Calculated properties

- the aqueous equilibrium [Hg(NH3)2(H2O)3]²⁺ + NH3 ⇌ [Hg(NH3)3(H2O)2]²⁺ + H2O: ωB97M-V/C-PCM//B3LYP-D4 with no outer waters (remark: the same calculation in ωB97M-V/SMD missed its lab check) log10 of the complex formation constant at 25 °C 4.1
- ligand-exchange equilibrium [Fe(H2O)6]²⁺ + C2H7NO ⇌ [Fe(C2H7NO)(H2O)4]²⁺ + 2 H2O in water, ligand, in any protonation state: ethanolamine: r2SCAN-D4/SMD//B3LYP-D4 with no outer waters (remark: the same calculation in ωB97M-V/SMD missed its lab check; the method's mean absolute error on like measurements is 8.8 log units) log10 of the complex formation constant at 25 °C 5.7
- the aqueous equilibrium [Al(H2O)6]³⁺ + C2H4NO2⁻ ⇌ [Al(C2H4NO2)(H2O)4]²⁺ + 2 H2O, ligand, in any protonation state: acetohydroxamate: LC-ωPBE-D3(BJ)/SMD//B3LYP-D4 with no outer waters (remark: the same calculation in ωB97M-V/SMD missed its lab check; the method's mean absolute error on like measurements is 8.8 log units) log10 of the complex formation constant at 25 °C 26.6
- reaction [Ni(H2O)6]²⁺ + C3H2O4²⁻ ⇌ [Ni(C3H2O4)(H2O)4] + 2 H2O in aqueous solution, ligand, in any protonation state: malonate: ωB97M-V/SMD//B3LYP-D4 with no outer waters (remark: this method missed its lab check; the method's mean absolute error on like measurements is 8.1 log units) log10 of the complex formation constant at 25 °C 14.6, standard Gibbs energy of reaction (Δ_rG°) at 25 °C -83.6 kJ/mol
- the aqueous equilibrium [SnF2(H2O)] + F⁻ ⇌ [SnF3]⁻ + H2O: ωB97M-V/SMD//B3LYP-D4 with 12 explicit outer waters plus a DLPNO-CCSD(T) correction found without them (remark: the same calculation in ωB97M-V/SMD missed its lab check; the method's mean absolute error on like measurements is 2.3 log units) log10 of the complex formation constant at 25 °C 2.9
- aqueous ligand exchange [Ru(H2O)6]³⁺ + C6H4O2²⁻ → [Ru(C6H4O2)(H2O)4]⁺ + 2 H2O, ligand, in any protonation state: catecholate: PBE0-D3(BJ)/SMD//B3LYP-D4 with no outer waters (remark: the same calculation in ωB97M-V/SMD missed its lab check; the method's mean absolute error on like measurements is 8.8 log units) log10 of the complex formation constant at 25 °C 48.1
- complex formation equilibrium NH2OH + [Ca(H2O)8]²⁺ ⇌ [Ca(NH2OH)(H2O)7]²⁺ + H2O in aqueous medium, ligand, in any protonation state: hydroxylamine: PBE0-D3(BJ)/SMD//B3LYP-D4 with 12 explicit outer waters (remark: the same calculation in ωB97M-V/SMD missed its lab check; the method's mean absolute error on like measurements is 2.2 log units) log10 of the complex formation constant at 25 °C 2.5
- reaction [Cd(H2O)7]²⁺ + HO2⁻ ⇌ [Cd(HO2)(H2O)5]⁺ + 2 H2O in aqueous solution, ligand, in any protonation state: peroxide: ωB97M-V/SMD//B3LYP-D4 with 12 explicit outer waters plus a DLPNO-CCSD(T) correction found without them (remark: the same calculation in ωB97M-V/SMD missed its lab check; the method's mean absolute error on like measurements is 2.3 log units) log10 of the complex formation constant at 25 °C 5.3
- anation of aqueous [AuI(H2O)] by I⁻ to give [AuI2]⁻ and H2O: r2SCAN-D4/SMD//B3LYP-D4 with 12 explicit outer waters (remark: the same calculation in ωB97M-V/SMD missed its lab check; the method's mean absolute error on like measurements is 1.9 log units) log10 of the complex formation constant at 25 °C 9.8
- the aqueous equilibrium [Cu(C2O4)(H2O)]⁻ + C2O4²⁻ ⇌ [Cu(C2O4)2]³⁻ + H2O, ligand, in any protonation state: oxalate: ωB97M-V/C-PCM//B3LYP-D4 with no outer waters (remark: the same calculation in ωB97M-V/SMD missed its lab check) log10 of the complex formation constant at 25 °C 4.5
- reaction [Sn(H2O)5]²⁺ + CH2N5⁻ ⇌ [Sn(CH3N5)(OH)(H2O)2]⁺ + 2 H2O in aqueous solution, ligand, in any protonation state: 5-aminotetrazolate: ωB97M-V/SMD//B3LYP-D4 with no outer waters (remark: this method missed its lab check; the method's mean absolute error on like measurements is 8.1 log units) log10 of the complex formation constant at 25 °C 10.9, standard Gibbs energy of reaction (Δ_rG°) at 25 °C -62.1 kJ/mol
- reaction [Cu(H2O)6]²⁺ + C4H5NO4²⁻ ⇌ [Cu(C4H5NO4)(H2O)3] + 3 H2O in aqueous solution, ligand, in any protonation state: iminodiacetate: r2SCAN-D4/SMD//B3LYP-D4 with no outer waters (remark: the same calculation in ωB97M-V/SMD missed its lab check; the method's mean absolute error on like measurements is 8.8 log units) log10 of the complex formation constant at 25 °C 28.9